Computed values

Compound	Symmetry	System	lab value	Method	Remark	Result
ordered CdTe0.75S0.25	No. 215	-	-	DFT-PBE	-	computed E_gap 0.62 eV
GeSi2C2Sn	P3m1	Bi substituting for Si (next to 4 C), 1 in 8	-	DFT (r2SCAN)	doubtful: it includes the strain energy of another functional's geometry	ΔE_sub 1.98 eV
PdPtS2	No. 25	(110) face, 9.0 Å film	-	DFT-PBE	doubtful: the gap is so narrow that the bands may be crossed or inverted	computed E_gap 0.12 eV
CGeSi6	No. 8	-	-	DFT (r2SCAN)	-	mass density 2.977 g/cm3; avg. NN distance rNN 2.149 Å; a-axis lattice constant 12.22 Å; b 3.659 Å; c lattice constant 6.418 Å; cell angle beta (conventional cell) 100.1 deg
AlGa5N6	No. 156	-	-	PBE0@PBE	-	computed largest eigenvalue gap in the neighborhood of the Fermi level 3.921 eV; computed E_gap (HOMO-LUMO) 3.921 eV
InTe	No. 139	under +1% of biaxial strain in the (001) plane	-	DFT-PBE	-	electronic DOS in a window of about ±0.4 eV centered on the Fermi energy 0.425 states/eV per atom
cubic F2Sr	-	(110) face, 4.1 Å film	F2Sr (Fm-3m): ionisation energy = 10.96 eV (printed as work function, Fermi energy plus half the gap)	DFT (r2SCAN)	-	ionization energy 7.40 eV
KO4Br	I41/a	-	KO4Br (Pnma): formation enthalpy = -287.9 kJ/mol (298 K)	SevenNet-l3i5 (machine-learned potential)	-	E_f -0.39 eV/atom